Simulation summary

the reaction MoO(OH)Cl2* → MoOCl2* + OH* on Si-terminated Mo5Si3(110) by optB88-vdW//rev-vdW-DF2 (remark: the same calculation in rev-vdW-DF2 missed its lab check; a bond is so stretched that an adsorbate may be little more than its pieces; the barrier may be far too high, as the path may not begin at the reactant's lowest pose; no saddle, as the path falls straight to the products) => peak energy of the proposed reaction pathway with respect to the adsorbed reactant 0.49 eV